## hydroxylated α-cristobalite SiO₂(101) (single silanols, 4.9 OH/nm²), band of the skeletal bend at CH bonded to two C and Mg (mixed with the bend of CH bonded to two C and Mg; the higher in wavenumber of 2 such; 2 modes per cell) at the reacting site after the step O-SiMe3* + MgCp2 → O-Mg(C5H5)* + Si(C5H5)Me3 (earlier: SiMe3(NMe2) binds at O-H and loses NMe2 as HNMe2), computational cell 1.6 nm² in area
r2SCAN+rVV10 results
remark: such values missed their lab check in r2SCAN+rVV10; the product may have lower forms
ω_harm (intensity-weighted mean): 865 cm⁻¹

## H-covered GaN(0001), band of the Ga-H stretch of GaH bonded to three N (2 modes per cell) at the reacting site before the step H* + H* → H2(g) (at two neighbouring top atoms (Ga-H and Ga-H); with H on three top atoms in four), computational cell 1.0 nm² in area
r2SCAN+rVV10 results
ω_harm (intensity-weighted mean): 1996 cm⁻¹
ν_anh (Morse estimate): 1926 cm⁻¹
ω_harm (D in place of H): 1420 cm⁻¹

## Ru(0001), with a quarter layer of O in hcp hollows (2×2), band of the C-H stretch of CH3 bonded to N (the 4th highest in wavenumber of 4 such; one mode per cell) at the reacting site after the step Hf(NMe2)4 → Hf(NMe2)3* + NMe2*, 1.0 nm² cell
rev-vdW-DF2 results
remark: such values missed their lab check in r2SCAN+rVV10; the product may have lower forms
harmonic vibrational wavenumber ν̃: 2634 cm⁻¹